Computed values

[HISS] NiBi₂F₈ (nickel bismuth fluoride), neutral Va_F (next to 2 Ni) in a sheet, calculated in a cell of 33 atoms: ionization potential = 5.00 eV
[r2SCAN] ordered Cu₃Ta₀.₅Nb₀.₅Se₄ (F4̄3m), As_Se (next to 3 Cu and 1 Nb), 3.12% As doping: cell parameter a = 11.33 Å, mean dopant–neighbour distance over the 4 closest atoms = 2.425 Å, volume change per atom = 0.059 %
[r2SCAN+SOC] NbRu2Al (Fm-3m), Bi substituting for Nb, 12.5% Bi: electronic density of states near the Fermi level (within about 0.4 eV) = 0.068 states/eV per atom
[PBEsol] NbPd₈ intermetallic (I4/mmm): electronic density of states near the Fermi level (within about 0.2 eV) = 0.800 states/eV per atom, G_VRH = 76.03 GPa, polycrystalline Young's modulus (Hill) = 203.8 GPa, C11 = 339.2 GPa, C12 = 118.0 GPa, C13 = 181.5 GPa
[vdW-DF2] Ag₇Al₃ intermetallic (P1̄), Zn_Al (next to 12 Ag), site fraction 1/9: electronic density of states near the Fermi level (within about 0.4 eV) = 0.280 states/eV per atom
[TASK] Ba₂IrPdIn₄ intermetallic (Amm2), (110)-oriented surface, 9.8 Å thick: work function = 2.78 eV
[HLE17] Cs4RhO4 (C2/m): largest local spin magnetic moment μ_spin = 1.571 μB
[r2SCAN+D3(BJ)-ATM+SOC] HfTi₂N₂ (hafnium titanium nitride) (Immm), (100)-oriented surface, 6.2 Å thick: electronic density of states near the Fermi level (within about 0.2 eV) = 0.626 states/eV per atom
[HSE06] ilmenite-type CuO₃V (R3̄): formation energy = -1.78 eV per atom
[HSEsol] Sr4Mg3 (P6/mmm), neutral O interstitial, 42-atom cell: electronic density of states near the Fermi level (within about 0.4 eV) = 0.826 states/eV per atom
[HSE06] NbMoRu₆ intermetallic (P4/mmm), W_Nb, site fraction 1/4: substitution energy E_sub = 0.64 eV
[HSE06] In4GaPSb4 (Cm), neutral Sb-on-In antisite (site 1 of 4), 30-atom cell: computed max. energy gap near EF = 0.680 eV, computed energy of the lowest unoccupied state relative to the highest occupied state = 0.680 eV
[r2SCAN+D3(BJ)] ordered TaWS₃.₅Te₀.₅ (P3m1): electronic density of states near the Fermi level (within about 0.4 eV) = 0.345 states/eV per atom
[r2SCAN+D3(BJ)] Mg₅HgO₆ (magnesium mercury oxide) (C2/m): average distance between Hg and its 2 nearest neighbours = 2.280 Å, average distance between Mg and its 2 nearest neighbours = 2.088 Å
[optB86b-vdW] Ge₃SiTiW (C2): computed band gap = 0.00 eV
[rVV10] GaGeSe (R3̄m), 2D form, layer count 2: E_vac − E_CBM = 5.04 eV
[r2SCAN+D3(BJ)] TaMoSe₄ (tantalum molybdenum selenide) (Cm): formation energy = -0.85 eV per atom
[PBEsol] D03 Fe₃Ga, Al_Ga, site fraction 1/8: electronic density of states near the Fermi level (within about 0.4 eV) = 0.954 states/eV per atom, spin polarization P close to the Fermi level = -30.55 %, total magnetization of the cell = 47.75 μB, largest local spin magnetic moment μ_spin = 2.449 μB
[LDA] GePbSi₃ (Imm2): electronic density of states near the Fermi level (within about 0.4 eV) = 0.071 states/eV per atom
[rev-vdW-DF2] LaRhSi₂ (lanthanum rhodium silicide) (Cmcm), (001)-oriented surface, 6.3 Å thick (remark: doubtful: it includes the strain energy of another functional's geometry): surface energy γ = 1.42 J m-2
[optPBE-vdW] Hf₅Si₄ (hafnium silicide) (P4₁2₁2), Ti_Hf (6-fold site), site fraction 1/20 (remark: doubtful: it includes the strain energy of another functional's geometry): substitution energy E_sub = -0.15 eV
[HSE06] AsCuGa₂Se₂ (Cmc2₁), (010)-oriented surface, 3.4 Å thick: E_vac − E_CBM = 3.31 eV
[PET-OMAD-S (machine-learned potential)] Pt₃Pd₁₃ intermetallic (Amm2), Au_Pd (site 2 of 7), site fraction 1/26: substitution energy E_sub = -0.05 eV
[PET-OMAD-S (machine-learned potential)] Ge₄SeSn₂Te₅ (P3m1), Bi_Sn (3-fold site), site fraction 1/6: substitution energy E_sub = 0.35 eV